Mg2CdPb in #25, -2% equibiaxial strain in (100) | DFT (PBE) | mean in-plane stress, positive in tension -1.528 GPa
BaSrHf2O6 in #225, (001) in-plane biaxial strain of -3.6%, no out-of-plane cell relaxation | r2SCAN meta-GGA | mean in-plane stress, positive in tension -20.16 GPa
ordered Ge0.5Si0.5O2 in #4, -1.5% equibiaxial strain in (001) | rigid-ion Morse (force field) | mean in-plane stress, positive in tension -0.254 GPa
cubic CsSnI3 in Pm-3m, -0.8% biaxial strain in the (111) plane | DFT (PBE) | mean in-plane stress, positive in tension -0.151 GPa
SiSn in P63mc, +0.5% biaxial strain in the (0001) plane | DFT (PBE) (remark: doubtful) | mean in-plane stress, positive in tension 0.830 GPa
TaPbS2 in #194, -0.8% equibiaxial strain in (0001) | DFT (PBE) | mean in-plane stress, positive in tension -1.458 GPa
MnFe3Co2Ni2 in #69, +2% equibiaxial strain in (001) | DFT (PBE) | mean in-plane stress, positive in tension 5.312 GPa
α-silicon nitride, -1.6% equibiaxial strain in (10-10) | DFT (PBE) | mean in-plane stress, positive in tension -7.568 GPa
ordered Hf0.5Ti0.5O2 in #12, +1.2% equibiaxial strain in (001) | DFT (PBEsol) | mean in-plane stress, positive in tension 3.484 GPa
ordered SnS0.5Te0.5 in #6, +0.75% equibiaxial strain in (010) | PET-OMAD-S (machine-learned potential) | mean in-plane stress, positive in tension 0.359 GPa
In3Sb in #25, -1.2% equibiaxial strain in (100) | DFT (PBE) | mean in-plane stress, positive in tension -0.926 GPa
C in Fd-3m, +3.6% biaxial strain in the (001) plane | DFT (PBEsol) | mean in-plane stress, positive in tension 37.19 GPa
ordered Hf0.75Zr0.25O2 in #121, -1.5% equibiaxial strain in (100) | DFT (PBE) | mean in-plane stress, positive in tension -6.387 GPa
CuInPCl in #24, (001) in-plane biaxial strain of +2%, no out-of-plane cell relaxation | DFT (PBEsol) (remark: doubtful) | mean in-plane stress, positive in tension 2.245 GPa
ordered Sn0.25Si0.75O2 in #5, -3.6% equibiaxial strain in (001) | MACE-MPA-0 (machine-learned potential) | mean in-plane stress, positive in tension -1.246 GPa
Ge2Ga2Te5 in #164, +1.6% equibiaxial strain in (0001) | rev-vdW-DF2 | mean in-plane stress, positive in tension 1.124 GPa
ordered In1.5Ga0.5O3 in #146, +2% equibiaxial strain in (0001) | DFT (PBEsol) | mean in-plane stress, positive in tension 6.584 GPa
Cd4S3Te in Amm2, +3% biaxial strain in the (010) plane, other dimensions held | DFT (PBE) | mean in-plane stress, positive in tension 2.817 GPa
ordered W0.5Mo0.5O3 in #99, (001) in-plane biaxial strain of +2.4%, no out-of-plane cell relaxation | DFT (PBE) | mean in-plane stress, positive in tension 10.35 GPa
Pb2ZrTiO6 in Pmm2, +4.5% biaxial strain in the (001) plane, other dimensions held | SevenNet-0 (machine-learned potential) | mean in-plane stress, positive in tension 8.841 GPa
cobalt(II) oxide (CoO) in #160, (0001) in-plane biaxial strain of -3%, no out-of-plane cell relaxation | DFT (PBEsol) | mean in-plane stress, positive in tension -11.29 GPa
KSrZrNbO6 in P4/nmm, +2.25% biaxial strain in the (001) plane | r2SCAN meta-GGA | mean in-plane stress, positive in tension 8.297 GPa
AuZn2Ga2 in #37, -1.5% equibiaxial strain in (010) | DFT (PBE) (remark: doubtful) | mean in-plane stress, positive in tension -1.079 GPa
copper(I) oxide (Cu2O) in #224, (001) in-plane biaxial strain of +4.5%, no out-of-plane cell relaxation | DFT (PBE) | mean in-plane stress, positive in tension 8.345 GPa